DFT results

- cubic vanadium palladium germanide (V$_{6}$PdGe) (space group Pm$\bar{3}$, no. 200): r2SCAN volume per atom 13.8 Å³/atom
- monoclinic scandium zirconium nitride (Sc$_{3}$ZrN$_{3}$) (space group C2/m, no. 12): r2SCAN volume per atom 13.4 Å³/atom
- tetragonal Pd$_{4}$Au$_{3}$Al intermetallic (space group I4/mmm, no. 139): r2SCAN volume per atom 15.7 Å³/atom
- tetragonal silver indium gallium sulfide (Ag$_{2}$InGaS$_{4}$) (space group I$\bar{4}$2m, no. 121): r2SCAN volume per atom 23.0 Å³/atom
- tetragonal AgCuHgSnTe$_{4}$ (space group I$\bar{4}$, no. 82): r2SCAN volume per atom 32.0 Å³/atom
- Ho2Hg3Pb3 (space group Pmmm): r2SCAN volume per atom 25.5 Å³/atom
- rhombohedral scandium indium sulfide (Sc$_{2}$In$_{2}$S) (space group R$\bar{3}$m, no. 166): r2SCAN volume per atom 22.6 Å³/atom
- Pt5Se2 (space group C2/c): r2SCAN volume per atom 17.9 Å³/atom